First-principles data

- rhombohedral Ti2CN [#166], zirconium-on-titanium substitution (Zr_Ti), 7.14% Zr doping: DFT-PBE density of states within about 0.4 eV of the Fermi level 0.323 states/eV per atom
- Ta2Nb2C3N [Cmm2]: DFT-PBE density of states within about 0.4 eV of the Fermi level 0.653 states/eV per atom, energy of mixing from TaNbN2 and TaNbC2 in the Pmm2 structure -16.79 meV/atom
- Ti2AlN MAX phase, boron-on-nitrogen substitution (B_N), 1 in every 8 substituted: DFT (LDA) density of states within about 0.4 eV of the Fermi level 0.436 states/eV per atom
- tetragonal ordered Hf0.5Zr0.5N [#123], neutral antisite zirconium on the hafnium sublattice (Zr_Hf), -0.8% biaxial strain in the (001) plane, 32-atom supercell: DFT-PBE density of states within about 0.4 eV of the Fermi level 0.296 states/eV per atom
- orthorhombic PdSe2, neutral lithium interstitial defect (Li_i), 24-atom supercell: DFT-r2SCAN density of states within about 0.4 eV of the Fermi level 0.562 states/eV per atom
- Mn2AlB2 MAB phase [Cmmm], Fe substituting for Mn, 1 in 10: DFT-PBE density of states within about 0.4 eV of the Fermi level 0.548 states/eV per atom, spin polarisation near the Fermi level 24.30 %, net spin moment of the cell 5.219 μB, largest spin moment on one atom 1.313 μB
- FeCoTi2 [Fm-3m]: DFT-PBE density of states within about 0.4 eV of the Fermi level 0.700 states/eV per atom, spin polarisation near the Fermi level 41.34 %, largest spin moment on one atom 0.837 μB
- rhombohedral LiOs2AgO6 [#155], boron-on-oxygen substitution (B_O) (next to 1 Li and 2 Os), 1 in every 24 substituted: DFT-PBE density of states within about 0.4 eV of the Fermi level 0.522 states/eV per atom
- tetragonal LuCu5 [#119], neutral vacancy on the lutetium sublattice (V_Lu), -2% biaxial strain in the (001) plane, 24-atom supercell: DFT-PBEsol density of states within about 0.4 eV of the Fermi level 0.434 states/eV per atom
- MoSiAs [P4/nmm]: DFT-r2SCAN density of states within about 0.4 eV of the Fermi level 0.523 states/eV per atom
- orthorhombic HfNbC2 [#47], biaxially strained by +0.8% in the (100) plane ({110} in cubic notation): DFT (LDA) density of states within about 0.4 eV of the Fermi level 0.288 states/eV per atom
- trigonal Cd3S2Se [#164], arsenic-on-sulfur substitution (As_S), 1 in every 8 substituted: DFT-PBEsol (remark: doubtful: the average over energy may be far from the value at the Fermi level itself, and can even change the other way) density of states within about 0.4 eV of the Fermi level 0.272 states/eV per atom
- hexagonal Ti2NBr [#187], oxygen-on-nitrogen substitution (O_N), (0001) biaxial strain ε_∥ = -1% (ordered-cell indexing), 1 of 9 sublattice sites: DFT-PBE density of states within about 0.4 eV of the Fermi level 0.593 states/eV per atom
- rhombohedral CaAg [#166]: DFT (LDA) density of states within about 0.4 eV of the Fermi level 0.653 states/eV per atom, shear modulus (Hill average) 24.34 GPa, Young's modulus (Hill average) 63.24 GPa, elastic constant C11 88.84 GPa, elastic constant C12 36.78 GPa, elastic constant C13 31.65 GPa
- trigonal GeSi2C2Sn [#156], neutral antisite silicon on the germanium sublattice (Si_Ge) (site 2 of 2), 36-atom supercell: DFT-r2SCAN density of states within about 0.4 eV of the Fermi level 0.087 states/eV per atom
- hexagonal NbW2SnS8 [#187], phosphorus-on-sulfur substitution (P_S) (site 2 of 4), 1 in every 24 substituted: r²SCAN+rVV10 density of states within about 0.4 eV of the Fermi level 0.217 states/eV per atom
- tetragonal TiWO4 [#113]: DFT (LDA) density of states within about 0.4 eV of the Fermi level 0.488 states/eV per atom
- TaNbN2 [P-6m2], neutral N vacancy, 48-atom cell: DFT-r2SCAN density of states within about 0.4 eV of the Fermi level 0.209 states/eV per atom
- rock-salt ZrN, phosphorus-on-nitrogen substitution (P_N), 25% P doping: DFT-PBE density of states within about 0.4 eV of the Fermi level 0.394 states/eV per atom
- orthorhombic Nb2WMoSe8 [#25], neutral vacancy on the niobium sublattice (V_Nb) (site 1 of 2), 24-atom supercell: r²SCAN+rVV10 density of states within about 0.4 eV of the Fermi level 0.398 states/eV per atom
- rhombohedral TiWCP [#160]: BLYP density of states within about 0.4 eV of the Fermi level 0.497 states/eV per atom
- AlB2-type VB2: r²SCAN+rVV10 density of states within about 0.4 eV of the Fermi level 0.368 states/eV per atom
- tetragonal MnGaGe [#129]: DFT (LDA) density of states within about 0.4 eV of the Fermi level 0.634 states/eV per atom, spin polarisation near the Fermi level -36.97 %, largest spin moment on one atom 1.759 μB; vs observed: ordered moment = 1.66 μB (Cu2Sb type, for Mn, M(I) site)
- tetragonal Mg2CdAs2 [#115], silver-on-magnesium substitution (Ag_Mg), 25% Ag doping: TPSS density of states within about 0.4 eV of the Fermi level 0.214 states/eV per atom